r²SCAN+rVV10 predicts that TiWO4 in Cmcm, orthorhombic has a total magnetic moment per atom of 0.00 Bohr magnetons per atom.

HSE06 gives MgZnS2 in Cmmm, orthorhombic a total magnetic moment per atom of 0.00 Bohr magnetons per atom.

HSE06 gives Al8C5S2 in P-3m1, trigonal a total magnetic moment per atom of 0.00 Bohr magnetons per atom.

r2SCAN gives NaMg5CdInO8 in P1 a total magnetic moment per atom of 0.00 Bohr magnetons per atom.

r2SCAN gives Lu5Ir3 in P63/mcm, hexagonal a total magnetic moment per atom of 0.00 Bohr magnetons per atom.

r²SCAN0 predicts that Rb3ReO5 in P-1, triclinic has a total magnetic moment per atom of 0.00 Bohr magnetons per atom.

r²SCAN+U predicts that Bi2Ni2O7 in R-3m, rhombohedral has a total magnetic moment per atom of 0.28 Bohr magnetons per atom.

r²SCAN+rVV10 predicts that BiGaGe2Te6 in R3, rhombohedral has a total magnetic moment per atom of 0.00 Bohr magnetons per atom.

vdW-DF-cx predicts that 1T-HfSe2 in P-3m1, trigonal has a total magnetic moment per atom of 0.00 Bohr magnetons per atom.

r2SCAN gives MgCu6Zn5 in P3m1, trigonal a total magnetic moment per atom of 0.00 Bohr magnetons per atom.

r2SCAN gives Li2Ba4SrGa2P4H2S2 in Imm2, orthorhombic a total magnetic moment per atom of 0.00 Bohr magnetons per atom.

r²SCAN+rVV10 predicts that InGaN2 in I-42d, tetragonal has a total magnetic moment per atom of 0.00 Bohr magnetons per atom.

r2SCAN predicts that Ca2LaBiGe2O9 in P21/c, monoclinic has a total magnetic moment per atom of 0.00 Bohr magnetons per atom.

r2SCAN predicts that PdPt4S5 in Cccm, orthorhombic has a total magnetic moment per atom of 0.00 Bohr magnetons per atom.

r²SCAN+rVV10 predicts that KB3S5 in P1, triclinic has a total magnetic moment per atom of 0.00 Bohr magnetons per atom.

r2SCAN gives Ca3(AsO4)2 in P21/c, monoclinic a total magnetic moment per atom of 0.00 Bohr magnetons per atom.

r2SCAN predicts that Ti7TaN8 in Fm-3m, cubic has a total magnetic moment per atom of 0.00 Bohr magnetons per atom.

r2SCAN gives TmGeO in P-3m1, trigonal (remark: 4f moments left out) a total magnetic moment per atom of 0.00 Bohr magnetons per atom.

r2SCAN gives wurtzstannite Ag2ZnSnS4 a total magnetic moment per atom of 0.00 Bohr magnetons per atom.

r2SCAN predicts that ErFe2Ga2C in P4/mmm (remark: 4f moments left out) has a total magnetic moment per atom of 0.00 Bohr magnetons per atom.

PBEsol gives Ga4Si in I4/m, tetragonal a total magnetic moment per atom of 0.00 Bohr magnetons per atom.

r²SCAN+rVV10 gives hexagonal GeSb2Te4 in R-3m, rhombohedral a total magnetic moment per atom of 0.00 Bohr magnetons per atom.

r²SCAN+rVV10 gives ZrSiTe in P4/nmm, tetragonal a total magnetic moment per atom of 0.00 Bohr magnetons per atom.

r2SCAN gives BaNd2MnSeS4 in I4/mcm (remark: 4f moments left out) a total magnetic moment per atom of 0.00 Bohr magnetons per atom.

r2SCAN predicts that TiRuO4 in P21/c, monoclinic has a total magnetic moment per atom of 0.00 Bohr magnetons per atom.

r²SCAN+D4 predicts that TiTaBi2 in P4mm, tetragonal has a total magnetic moment per atom of 0.00 Bohr magnetons per atom.

r2SCAN predicts that Ag2TaNbO6 in R3, rhombohedral has a total magnetic moment per atom of 0.00 Bohr magnetons per atom.

revTPSS gives La3NiIr2P3 in I41md a total magnetic moment per atom of 0.00 Bohr magnetons per atom.

r²SCAN+rVV10 predicts that CdZnAsI in Pna21 has a total magnetic moment per atom of 0.00 Bohr magnetons per atom.

r²SCAN+U+rVV10 gives GeVF8 in Pmna, orthorhombic a total magnetic moment per atom of 0.00 Bohr magnetons per atom.

r2SCAN predicts that Ca2NiCuH6 in Fm-3m, cubic has a total magnetic moment per atom of 0.00 Bohr magnetons per atom.

r²SCAN+rVV10 gives CaHgO2 in C2/m a total magnetic moment per atom of 0.00 Bohr magnetons per atom.